interfacial Al in the Mo(110)/N-TiN(111) coincidence interface (N-terminated TiN), one impurity atom per 0.98 nm², near-coincidence match of 14:13 surface cells, in-plane rotation 0.8°, misfit accommodated by straining TiN 0.2% and -2.7% by PBEsol (remark: the same calculation in r2SCAN missed its lab check; an idealized interface, with no sites tried inside the TiN; the fracture surfaces are metastable) => Rice-Wang change in the work of separation per solute atom (negative if embrittling) (solute on the Mo fracture surface) -0.97 eV
H at the coincidence boundary between Mo (110) and Ti (0001), 1.05 nm² of interface per solute atom, supercell with 15:14 surface cells, rotation angle 0.4°, in-plane strains in Ti of 1.4% and -0.6% by PBEsol (remark: the same calculation in r2SCAN missed its lab check; an idealized interface, with no sites tried inside the Ti; the partner has distorted) => Rice-Wang change in the work of separation per solute atom (negative if embrittling) (solute on the Mo fracture surface) -0.05 eV